First-principles data

monoclinic NOBr (P2₁/c)
functional: rev-vdW-DF2
atomic volume: 20.4 Å³/atom